Simulation summary

Nb5Si3 [No. 69], Bi_Nb defect (4-fold site), substituted fraction x = 1/20 / DFT (PBEsol) / density of states within about 0.4 eV of the Fermi energy 0.502 states/eV per atom